{"formula": "MoTe2 on HfNCl", "xc": "r2SCAN+rVV10", "interlayer binding energy [meV/Å^2]": 14.3, "separation between the two sheets [Å]": 3.63, "interface dipole barrier [eV]": 0.110}
{"formula": "Ge0.875Sn0.125/Si0.25Ge0.625Sn0.125 on Ge0.875Sn0.125(001)", "xc": "HSE06 with spin–orbit coupling", "Ec(Si₀.₂₅Ge₀.₆₂₅Sn₀.₁₂₅) - Ec(Ge₀.₈₇₅Sn₀.₁₂₅) [eV]": 0.259, "Ev(Ge₀.₈₇₅Sn₀.₁₂₅) - Ev(Si₀.₂₅Ge₀.₆₂₅Sn₀.₁₂₅) [eV]": 0.139, "calculated band gap of Ge₀.₈₇₅Sn₀.₁₂₅ [eV]": 0.268, "calculated band gap of Si₀.₂₅Ge₀.₆₂₅Sn₀.₁₂₅ [eV]": 0.667}